Simulation summary

Calculations on gaseous BH2(NMe3) (name: dihydrido(trimethylamine)boron) with binary-encounter-Bethe (BEB) theory on G0W0 levels//ωB97X-D3(BJ) (remark: not checked against measurements) yield a k_ion (Maxwellian electrons, k_BT = 2 eV) of 1.6e-15 m³/s, a k_ion (Maxwellian electrons, k_BT = 3 eV) of 6.7e-15 m³/s, a k_ion (Maxwellian electrons, k_BT = 5 eV) of 2.8e-14 m³/s and a k_ion (Maxwellian electrons, k_BT = 10 eV) of 1.2e-13 m³/s.
Calculations on gaseous NF2Br (name: bromodifluoroamine) with binary-encounter-Bethe (BEB) theory on G0W0 levels//ωB97X-D3(BJ) (remark: not checked against measurements) yield a k_ion (Maxwellian electrons, k_BT = 2 eV) of 9.3e-17 m³/s, a k_ion (Maxwellian electrons, k_BT = 3 eV) of 9.5e-16 m³/s, a k_ion (Maxwellian electrons, k_BT = 5 eV) of 7.4e-15 m³/s and a k_ion (Maxwellian electrons, k_BT = 10 eV) of 4.4e-14 m³/s.
Calculations on gaseous PtF4 (name: platinum tetrafluoride) with binary-encounter-Bethe (BEB) theory on G0W0 levels//ωB97X-D3(BJ) (remark: not checked against measurements) yield a k_ion (Maxwellian electrons, k_BT = 2 eV) of 3.8e-17 m³/s, a k_ion (Maxwellian electrons, k_BT = 3 eV) of 5.6e-16 m³/s, a k_ion (Maxwellian electrons, k_BT = 5 eV) of 5.9e-15 m³/s and a k_ion (Maxwellian electrons, k_BT = 10 eV) of 4.4e-14 m³/s.
Calculations on gaseous Sn(tBu)(NMe2) (name: (tert-butyl)(dimethylamido)tin) with binary-encounter-Bethe (BEB) theory on G0W0 levels//ωB97X-D3(BJ) (remark: not checked against measurements) yield a k_ion (Maxwellian electrons, k_BT = 2 eV) of 1.3e-15 m³/s, a k_ion (Maxwellian electrons, k_BT = 3 eV) of 8e-15 m³/s, a k_ion (Maxwellian electrons, k_BT = 5 eV) of 4.3e-14 m³/s and a k_ion (Maxwellian electrons, k_BT = 10 eV) of 2e-13 m³/s.
Calculations on gaseous MgHEt (name: ethylhydridomagnesium) with binary-encounter-Bethe (BEB) theory on G0W0 levels//ωB97X-D3(BJ) (remark: not checked against measurements) yield a k_ion (Maxwellian electrons, k_BT = 2 eV) of 4.8e-16 m³/s, a k_ion (Maxwellian electrons, k_BT = 3 eV) of 3.4e-15 m³/s, a k_ion (Maxwellian electrons, k_BT = 5 eV) of 1.9e-14 m³/s and a k_ion (Maxwellian electrons, k_BT = 10 eV) of 8.5e-14 m³/s.
With binary-encounter-Bethe (BEB) theory on G0W0 levels//ωB97X-D3(BJ), we obtain for gaseous InFBr (name: bromofluoroindium) (remark: not checked against measurements) a k_ion (Maxwellian electrons, k_BT = 2 eV) of 2.8e-16 m³/s, a k_ion (Maxwellian electrons, k_BT = 3 eV) of 2.2e-15 m³/s, a k_ion (Maxwellian electrons, k_BT = 5 eV) of 1.4e-14 m³/s and a k_ion (Maxwellian electrons, k_BT = 10 eV) of 6.8e-14 m³/s.
Calculations on gaseous BMeF2 (name: difluoro(methyl)borane) with binary-encounter-Bethe (BEB) theory on G0W0 levels//ωB97X-D3(BJ) (remark: not checked against measurements) yield a k_ion (Maxwellian electrons, k_BT = 2 eV) of 2.5e-17 m³/s, a k_ion (Maxwellian electrons, k_BT = 3 eV) of 3.9e-16 m³/s, a k_ion (Maxwellian electrons, k_BT = 5 eV) of 4.2e-15 m³/s and a k_ion (Maxwellian electrons, k_BT = 10 eV) of 3.1e-14 m³/s.
Calculations on gaseous CoCl2(NMe3) (name: dichloro(trimethylamine)cobalt) with binary-encounter-Bethe (BEB) theory on G0W0 levels//ωB97X-D3(BJ) (remark: not checked against measurements) yield a k_ion (Maxwellian electrons, k_BT = 2 eV) of 4.2e-16 m³/s, a k_ion (Maxwellian electrons, k_BT = 3 eV) of 3.7e-15 m³/s, a k_ion (Maxwellian electrons, k_BT = 5 eV) of 2.5e-14 m³/s and a k_ion (Maxwellian electrons, k_BT = 10 eV) of 1.3e-13 m³/s.
Calculations on gaseous In(CF3)3 (name: tris(trifluoromethyl)indium) with binary-encounter-Bethe (BEB) theory on G0W0 levels//ωB97X-D3(BJ) (remark: not checked against measurements) yield a k_ion (Maxwellian electrons, k_BT = 2 eV) of 8e-17 m³/s, a k_ion (Maxwellian electrons, k_BT = 3 eV) of 9.9e-16 m³/s, a k_ion (Maxwellian electrons, k_BT = 5 eV) of 9.8e-15 m³/s and a k_ion (Maxwellian electrons, k_BT = 10 eV) of 7.5e-14 m³/s.
With binary-encounter-Bethe (BEB) theory on G0W0 levels//ωB97X-D3(BJ), we obtain for gaseous SiI2 (name: diiodosilylene) (remark: not checked against measurements) a k_ion (Maxwellian electrons, k_BT = 2 eV) of 9.5e-16 m³/s, a k_ion (Maxwellian electrons, k_BT = 3 eV) of 6.5e-15 m³/s, a k_ion (Maxwellian electrons, k_BT = 5 eV) of 3.5e-14 m³/s and a k_ion (Maxwellian electrons, k_BT = 10 eV) of 1.4e-13 m³/s.
Calculations on gaseous Bi(SiH3) (name: (silyl)bismuth) with binary-encounter-Bethe (BEB) theory on G0W0 levels//ωB97X-D3(BJ) (remark: not checked against measurements) yield a k_ion (Maxwellian electrons, k_BT = 2 eV) of 9.2e-16 m³/s, a k_ion (Maxwellian electrons, k_BT = 3 eV) of 5.5e-15 m³/s, a k_ion (Maxwellian electrons, k_BT = 5 eV) of 2.6e-14 m³/s and a k_ion (Maxwellian electrons, k_BT = 10 eV) of 1e-13 m³/s.
Calculations on gaseous LaCp2H (name: bis(cyclopentadienyl)hydridolanthanum) with binary-encounter-Bethe (BEB) theory on Hartree-Fock orbitals with an ωB97M-V threshold (remark: not checked against measurements) yield a k_ion (Maxwellian electrons, k_BT = 2 eV) of 1.7e-15 m³/s, a k_ion (Maxwellian electrons, k_BT = 3 eV) of 1e-14 m³/s, a k_ion (Maxwellian electrons, k_BT = 5 eV) of 5.1e-14 m³/s and a k_ion (Maxwellian electrons, k_BT = 10 eV) of 2.2e-13 m³/s.
With binary-encounter-Bethe (BEB) theory on G0W0 levels//ωB97X-D3(BJ), we obtain for gaseous RhI(CO)3 (name: tricarbonyliodorhodium) (remark: not checked against measurements) a k_ion (Maxwellian electrons, k_BT = 2 eV) of 1e-15 m³/s, a k_ion (Maxwellian electrons, k_BT = 3 eV) of 6.5e-15 m³/s, a k_ion (Maxwellian electrons, k_BT = 5 eV) of 3.4e-14 m³/s and a k_ion (Maxwellian electrons, k_BT = 10 eV) of 1.5e-13 m³/s.
With binary-encounter-Bethe (BEB) theory on G0W0 levels//ωB97X-D3(BJ), we obtain for gaseous InMe3(NMe3) (name: trimethyl(trimethylamine)indium) (remark: not checked against measurements) a k_ion (Maxwellian electrons, k_BT = 2 eV) of 8.6e-16 m³/s, a k_ion (Maxwellian electrons, k_BT = 3 eV) of 6.1e-15 m³/s, a k_ion (Maxwellian electrons, k_BT = 5 eV) of 3.7e-14 m³/s and a k_ion (Maxwellian electrons, k_BT = 10 eV) of 1.9e-13 m³/s.
With binary-encounter-Bethe (BEB) theory on G0W0 levels//ωB97X-D3(BJ), we obtain for gaseous P(NMe2) (name: (dimethylamido)phosphorus) (remark: not checked against measurements) a k_ion (Maxwellian electrons, k_BT = 2 eV) of 1.1e-15 m³/s, a k_ion (Maxwellian electrons, k_BT = 3 eV) of 5.5e-15 m³/s, a k_ion (Maxwellian electrons, k_BT = 5 eV) of 2.5e-14 m³/s and a k_ion (Maxwellian electrons, k_BT = 10 eV) of 1e-13 m³/s.
With binary-encounter-Bethe (BEB) theory on G0W0 levels//ωB97X-D3(BJ), we obtain for gaseous SnMe3(NEt2) (name: (diethylamido)trimethyltin) (remark: not checked against measurements) a k_ion (Maxwellian electrons, k_BT = 2 eV) of 9.1e-16 m³/s, a k_ion (Maxwellian electrons, k_BT = 3 eV) of 6.6e-15 m³/s, a k_ion (Maxwellian electrons, k_BT = 5 eV) of 4.1e-14 m³/s and a k_ion (Maxwellian electrons, k_BT = 10 eV) of 2.1e-13 m³/s.
With binary-encounter-Bethe (BEB) theory on G0W0 levels//ωB97X-D3(BJ), we obtain for gaseous Cu(nacnac)(C2H4) (name: (N,N'-dimethyl-2,4-pentanediiminato)(ethylene)copper) (remark: not checked against measurements) a k_ion (Maxwellian electrons, k_BT = 2 eV) of 1.6e-15 m³/s, a k_ion (Maxwellian electrons, k_BT = 3 eV) of 9.1e-15 m³/s, a k_ion (Maxwellian electrons, k_BT = 5 eV) of 4.8e-14 m³/s and a k_ion (Maxwellian electrons, k_BT = 10 eV) of 2.3e-13 m³/s.
With binary-encounter-Bethe (BEB) theory on G0W0 levels//ωB97X-D3(BJ), we obtain for gaseous Zn(dmp)2 (name: bis(3-dimethylaminopropyl)zinc) (remark: not checked against measurements) a k_ion (Maxwellian electrons, k_BT = 2 eV) of 1.4e-15 m³/s, a k_ion (Maxwellian electrons, k_BT = 3 eV) of 9.1e-15 m³/s, a k_ion (Maxwellian electrons, k_BT = 5 eV) of 5.2e-14 m³/s and a k_ion (Maxwellian electrons, k_BT = 10 eV) of 2.6e-13 m³/s.
With binary-encounter-Bethe (BEB) theory on G0W0 levels//ωB97X-D3(BJ), we obtain for gaseous AsCl2(SMe) (name: dichloro(methanethiolato)arsine) (remark: not checked against measurements) a k_ion (Maxwellian electrons, k_BT = 2 eV) of 4.9e-16 m³/s, a k_ion (Maxwellian electrons, k_BT = 3 eV) of 4.1e-15 m³/s, a k_ion (Maxwellian electrons, k_BT = 5 eV) of 2.7e-14 m³/s and a k_ion (Maxwellian electrons, k_BT = 10 eV) of 1.3e-13 m³/s.
With binary-encounter-Bethe (BEB) theory on G0W0 levels//ωB97X-D3(BJ), we obtain for gaseous Zn(MeCp)2 (name: bis(methylcyclopentadienyl)zinc) (remark: not checked against measurements) a k_ion (Maxwellian electrons, k_BT = 2 eV) of 1.6e-15 m³/s, a k_ion (Maxwellian electrons, k_BT = 3 eV) of 9.8e-15 m³/s, a k_ion (Maxwellian electrons, k_BT = 5 eV) of 5.2e-14 m³/s and a k_ion (Maxwellian electrons, k_BT = 10 eV) of 2.4e-13 m³/s.